Calculations on MgTeCl6 in R-3 with r²SCAN+rVV10 with independent particles and G0W0's gap yield an ion-clamped dielectric constant within the independent-particle approximation (IPA) of 3.47, an Abbe number of 29.1, a polarization anisotropy of the absorption onset of 0.02 eV, a photovoltaic efficiency limit for an absorber thickness of 500 nm of 0.0 % and an absorption coefficient at 230 nm of 0.00 per μm. Calculations on KMgSb in P4/nmm with r²SCAN+rVV10 with independent particles and HSE06's gap yield an ion-clamped dielectric constant within the independent-particle approximation (IPA) of 7.22, a polarization anisotropy of the absorption onset of 0.42 eV, a photovoltaic efficiency limit for an absorber thickness of 500 nm of 16.6 % and an absorption coefficient at 589 nm of 0.37 per μm. Calculations on Ge3As2Te6 in R-3m with r²SCAN with independent particles and optB86b-vdW's gap yield an ion-clamped dielectric constant within the independent-particle approximation (IPA) of 76.85 and a polarization anisotropy of the absorption onset of 0.19 eV. Calculations on LaAgCdAs2 in P3m1 (gap: HSE06, wavelength: 2000, thickness: 500) with r²SCAN+rVV10 with independent particles and HSE06's gap yield an ion-clamped dielectric constant within the independent-particle approximation (IPA) of 14.17.